- Ti4CSb2N [No. 164]: PBEsol atomic volume 14.3 Å³/atom